{"formula": "Pb3Sn2HgSe6 (lead tin mercury selenide)", "sg": "C2/m, monoclinic", "xc": "DFT-r2SCAN", "frequency of the lowest Γ-point optical mode (negative values denote imaginary frequencies) [cm^-1]": -34.76}
{"formula": "CaTiSiGeO7", "sg": "P1, triclinic", "xc": "DFT-PBEsol", "cell volume per atom [Å³/atom]": 12}
{"formula": "Li2TeS4", "sg": "I-42m, tetragonal", "xc": "DD-RSH-CAM", "calculated VBM–CBM gap [eV]": 3.4}
{"formula": "RuAl3 intermetallic", "sg": "P6_3/mmc, hexagonal", "xc": "DFT-PBEsol", "cell volume per atom [Å³/atom]": 15}
{"formula": "C3H12GaN", "sg": "R3m", "case": "at 2 GPa", "xc": "HSE06+BSE", "E_B of the lowest-lying direct exciton [eV]": 1.695, "energy of the first bright exciton [eV]": 5.324, "refractive index at λ = 589 nm from the Bethe–Salpeter equation": 1.761}
{"formula": "UPt2Al3 intermetallic", "sg": "P6/mmm, hexagonal", "xc": "HISS", "remark": "not the ground state", "magnetization M [μB per atom]": 0.4}
{"formula": "Ti2Rh2Co2ZnAl", "sg": "P-4m2", "xc": "DFT-PBEsol", "cell volume per atom [Å³/atom]": 13}
{"formula": "BaLaCuS2Se", "sg": "Cmcm", "case": "+1.5% biaxial strain in the (100) plane", "xc": "DFT-r2SCAN", "cell volume per atom [Å³/atom]": 27}
{"formula": "NaCl-type mercury(II) selenide", "case": "at 3 gigapascals", "xc": "HSE12s", "D(E) averaged from about 0.2 eV below to about 0.2 eV above E_F [states/eV per atom]": 0.373, "mean Fermi speed [10⁵ m/s]": 6.803}
{"formula": "SrMnHgGa2 intermetallic", "sg": "P4/mmm, tetragonal", "xc": "SevenNet-0 (machine-learned potential)", "frequency of the lowest Γ-point optical mode (negative values denote imaginary frequencies) [cm^-1]": -46.05}
{"formula": "ScInSeTe2", "sg": "R-3m", "case": "R-3m order with 0% unlike pairs", "xc": "r2SCAN+D3(BJ)", "formation energy [eV atom⁻¹]": -1.0}
{"formula": "Hf5Ti3Ta6 intermetallic", "sg": "Pm, monoclinic", "xc": "DFT-HSE06", "D(E) averaged from about 0.4 eV below to about 0.4 eV above E_F [states/eV per atom]": 0.811}
{"formula": "Mg3S2Te", "sg": "P6_3mc, hexagonal", "xc": "SevenNet-l3i5 (machine-learned potential)", "cell volume per atom [Å³/atom]": 26}
{"formula": "CuAgBiF8 (copper silver bismuth fluoride)", "sg": "Cm, monoclinic", "case": "uniaxial [100] strain of -2.25%", "xc": "DFT-r2SCAN", "a [angstrom]": 9.074, "unit-cell parameter b [angstrom]": 7.167, "lattice constant c [angstrom]": 4.957, "mass density [g/cc]": 5.576, "average nearest-neighbour interatomic distance [angstrom]": 1.955, "shortest F–X distance (X in the first shell) [angstrom]": 1.847}
{"formula": "scheelite-type samarium orthoarsenate", "case": "+0.8% equibiaxial strain in (001)", "xc": "DFT-PBEsol", "a [angstrom]": 5.122, "lattice constant c [angstrom]": 11.22, "mass density [g/cc]": 6.529, "average nearest-neighbour interatomic distance [angstrom]": 1.829, "shortest O–X distance (X in the first shell) [angstrom]": 1.712, "first-shell O bond distance (max.) [angstrom]": 1.712}
{"formula": "neptunium diselenide", "sg": "P4/nmm, tetragonal", "xc": "r2SCAN+SOC", "magnetization M [μB per atom]": 1.2}
{"formula": "HfSiC2", "sg": "R3m, rhombohedral", "case": "uniaxial [0001] strain of +1.5%", "xc": "DFT-HSE06", "calculated minimum vertical band gap [eV]": 1.645, "median of the optical transition energies [eV]": 5.441}
{"formula": "InBiS2 (indium bismuth sulfide)", "sg": "R-3m, rhombohedral", "case": "+1.6% equibiaxial strain in (0001)", "xc": "DFT-r2SCAN", "D(E) averaged from about 0.2 eV below to about 0.2 eV above E_F [states/eV per atom]": 0.140, "strain-induced change in total energy [meV/atom]": 4.664, "average of the two in-plane principal stresses (tension taken as positive) [GPa]": 1.811}
{"formula": "NpAl2 intermetallic", "sg": "Fd-3m, cubic", "xc": "DFT-r2SCAN", "cell volume per atom [Å³/atom]": 20}
{"formula": "Mg2Nb2O7 (magnesium niobium oxide)", "sg": "C2/m, monoclinic", "xc": "TPSS", "remark": "doubtful: it includes the strain energy of another functional's geometry", "formation energy [eV atom⁻¹]": -2.6}
{"formula": "dimanganese boride", "sg": "I4/mcm, tetragonal", "case": "at 8 gigapascals", "xc": "SCAN", "D(E) averaged from about 0.2 eV below to about 0.2 eV above E_F [states/eV per atom]": 0.746}
{"formula": "BiSbTe3", "case": "sheet", "xc": "PBEsol+D3(BJ)", "electron affinity [eV]": 4.4}
{"formula": "K2BaIrO5", "sg": "Immm", "xc": "vdW-DF-cx", "calculated VBM–CBM gap [eV]": 0.0}
{"formula": "RbTlZn2P2 (rubidium thallium zinc phosphide)", "sg": "P-3m1, trigonal", "xc": "DFT-HSE06", "calculated VBM–CBM gap [eV]": 1.1}
{"formula": "CaZrN2O8", "sg": "P-3, trigonal", "xc": "AK13", "remark": "doubtful", "m_e* [m_0]": 4.18}
{"formula": "FeSn4", "sg": "P4/mcc", "case": "+1.5% biaxial strain in the (001) plane", "xc": "PBEsol+DMFT", "max. long-lived d moment (PM state) [μB]": 0.465, "instantaneous d-shell moment (maximum over sites) [μB]": 1.774, "effective mass enhancement": 1.422}
{"formula": "CoPd3Ge2 (cobalt palladium germanide)", "sg": "P3m1, trigonal", "xc": "DFT-PBEsol", "formation energy [eV atom⁻¹]": -0.3}
{"formula": "CdSbO2F", "sg": "P2_1/m, monoclinic", "case": "uniaxial [010] strain of +2%", "xc": "SevenNet-l3i5+D3(BJ) (machine-learned potential)", "strain-induced change in total energy [meV/atom]": 1.627, "applied uniaxial stress (σ > 0 for tension) [GPa]": 1.691}
{"formula": "chalcopyrite silver indium disulfide", "sg": "I-42d, tetragonal", "case": "+2.25% equibiaxial strain in (001)", "xc": "DFT-HSE06", "calculated minimum vertical band gap [eV]": 1.538, "lab value": "unstrained AgInS2 (chalcopyrite, I-42d): band gap 1.9 eV (direct, at unspecified low temperature, electroreflectance)"}
{"formula": "Na2ScBiSe2S2", "sg": "P2/m, monoclinic", "case": "under biaxial strain of +1.5% in the (001) plane, other dimensions fixed", "xc": "LC-ωPBE", "strong optical absorption onset E_onset at 10 μm⁻¹ [eV]": 7.692, "R at 589 nm [%]": 12.44, "refractive index at 589 nm": 2.090, "extinction coefficient at 589 nm": 0.000, "refractive index at 193 nm": 2.573, "extinction coefficient at 193 nm": 0.000}
{"formula": "PbB2ZrO6", "sg": "R-3", "case": "at 4 GPa", "xc": "DD-r2SCANH", "calculated minimum vertical band gap [eV]": 6.522}
{"formula": "TaMn2P2 (tantalum manganese phosphide)", "sg": "I4/mmm, tetragonal", "xc": "DFT-HSE06", "D(E) averaged from about 0.2 eV below to about 0.2 eV above E_F [states/eV per atom]": 0.482}